First-principles data

PdAg3 [No. 59]
functional: hybrid DFT (HSE06)
N(E) within ~0.2 eV of EF: 0.203 states/eV per atom

Cu4As [No. 87], (100) surface plane, 8.7 Å film
functional: DFT (PBEsol)
N(E) within ~0.2 eV of EF: 0.353 states/eV per atom